DFT results

With transition-state theory on PBEsol, we obtain for a single Cu adatom at a B-type step on Cu(111) with Ti in every other edge site (remark: the same calculation in r2SCAN+rVV10 missed its lab check on barriers; the added element's arrangement is assumed) a per-path rate constant for hopping along the foot of the step at 25 °C of 14 s⁻¹, a per-path rate constant for hopping along the foot of the step at 100 °C of 2600 s⁻¹, a per-path rate constant for hopping along the foot of the step at 250 °C of 990000 s⁻¹ and a per-path rate constant for hopping along the foot of the step at 400 °C of 2.7e+07 s⁻¹.

Calculations on a single Al adatom at an A step (with a square microfacet) of Ru(0001) with transition-state theory on PBEsol (remark: the same calculation in r2SCAN+rVV10 missed its lab check on barriers) yield a per-path rate constant for hopping along the foot of the step at 25 °C of 50 s⁻¹, a per-path rate constant for hopping along the foot of the step at 100 °C of 8600 s⁻¹, a per-path rate constant for hopping along the foot of the step at 250 °C of 3e+06 s⁻¹ and a per-path rate constant for hopping along the foot of the step at 400 °C of 7.7e+07 s⁻¹.

Calculations on an Mo adatom at a close-packed step edge on Mo(110) with transition-state theory on RPBE with r2SCAN+rVV10's prefactor (remark: the same calculation in r2SCAN+rVV10 missed its lab check on barriers) yield a per-path rate constant for hopping along the foot of the step at 25 °C of 100 s⁻¹, a per-path rate constant for hopping along the foot of the step at 100 °C of 13000 s⁻¹, a per-path rate constant for hopping along the foot of the step at 250 °C of 3.1e+06 s⁻¹ and a per-path rate constant for hopping along the foot of the step at 400 °C of 6.7e+07 s⁻¹.

With transition-state theory on PBEsol with r2SCAN+rVV10's prefactor, we obtain for a single Ir adatom at a B step (with a triangular microfacet), with Ti in every second site of its edge, of Ir(111) (remark: the same calculation in r2SCAN+rVV10 missed its lab check on barriers; the adatom is metastable, as it's lower once it enters or rearranges the surface; the added element's arrangement is assumed) a per-path rate constant for hopping along the foot of the step at 25 °C of 0.0041 s⁻¹, a per-path rate constant for hopping along the foot of the step at 100 °C of 3.3 s⁻¹, a per-path rate constant for hopping along the foot of the step at 250 °C of 6800 s⁻¹ and a per-path rate constant for hopping along the foot of the step at 400 °C of 460000 s⁻¹.

With transition-state theory on r2SCAN+rVV10 with PBEsol's prefactor, we obtain for a single Rh adatom at an Mg-substituted A-type step of Rh(111), with every second edge atom replaced by Mg (remark: this method missed its lab check on barriers; the adatom is metastable, as it's lower once it enters or rearranges the surface; the slab's magnetism may be an artefact; the added element's arrangement is assumed) a per-path rate constant for hopping along the foot of the step at 25 °C of 0.046 s⁻¹, a per-path rate constant for hopping along the foot of the step at 100 °C of 29 s⁻¹, a per-path rate constant for hopping along the foot of the step at 250 °C of 45000 s⁻¹ and a per-path rate constant for hopping along the foot of the step at 400 °C of 2.7e+06 s⁻¹.

With transition-state theory on r2SCAN+rVV10 with RPBE's prefactor, we obtain for a single Cu adatom at a type-A step edge (square microfacet) of Co(0001) (remark: this method missed its lab check on barriers) a per-path rate constant for hopping along the foot of the step at 25 °C of 3.2e+08 s⁻¹, a per-path rate constant for hopping along the foot of the step at 100 °C of 2e+09 s⁻¹, a per-path rate constant for hopping along the foot of the step at 250 °C of 1.7e+10 s⁻¹ and a per-path rate constant for hopping along the foot of the step at 400 °C of 5.6e+10 s⁻¹.